When cubic columbium (Im-3m) is calculated with DFT (PBE), the density of states N(E) averaged over approximately EF ± 0.2 eV is 1.541 states/eV per atom and the Fermi-surface average of vF is 5.524 10⁵ m/s.
When AlGaBi2 (P-4m2) is calculated with DFT (PBE), the density of states N(E) averaged over approximately EF ± 0.2 eV is 0.302 states/eV per atom.